Computed values

revTPSS run on Zn6S3TeSe2 (C2) (remark: doubtful: it includes the strain energy of another functional's geometry) finished: energy of mixing from Zn2STe and Zn2SSe in the P-4m2 structure = 2.779 meV/atom
LDA run on Zn6S3Te2Se (C2) (remark: doubtful: it includes the strain energy of another functional's geometry) finished: energy of mixing from Zn2STe and Zn2SSe in the P-4m2 structure = 3.388 meV/atom